Calculated properties

According to RPBE//r²SCAN+rVV10, the reaction Zn-O-H* + Zr(NMe2)4 → Zn-O-Zr(NMe2)3* + HNMe2 (next cycle's ligand exchange; following O-H* + ZnMe2 → O-ZnMe* + CH4 and then O-ZnMe* + H2O → O-Zn(OH)* + CH4; the grafted Zn is bonded to one O and one OH of the surface) on (101) surface of α-cristobalite SiO2 with 4.9 Q³ silanols per nm² (A_cell = 1.63 nm²) (remark: r2SCAN+rVV10 missed its lab check on barriers; a barrierless path may exist) has a ΔE‡ relative to the adsorbed reactants of 0.00 eV, a transition state energy E_TS referenced to the non-interacting reactants of 0.00 eV, a reverse activation energy relative to the adsorbed products of 1.23 eV and an overall energy barrier including desorption (largest rise from any state to a subsequent one) of 0.26 eV.